Simulation summary

r²SCAN gives CsSc4FeOsTe2 (P4/mmm) a specific surface energy of the easiest face in its most favourable termination of 0.24 J/m^2 and a WF of the most easily formed facet in its most stable termination of 0.99 eV. r²SCAN gives orthorhombic Cu3La4Ba8O6N6 (Immm, No. 71) a specific surface energy of the easiest face in its most favourable termination of 0.25 J/m^2. r²SCAN predicts that hexagonal RuZr6Te2 (P-62m, No. 189) has a specific surface energy of the easiest face in its most favourable termination of 0.62 J/m^2 and a WF of the most easily formed facet in its most stable termination of 4.77 eV. r²SCAN predicts that orthorhombic TiThGaBaN3 (Cmcm, No. 63) has a specific surface energy of the easiest face in its most favourable termination of 0.46 J/m^2 and a WF of the most easily formed facet in its most stable termination of 1.99 eV.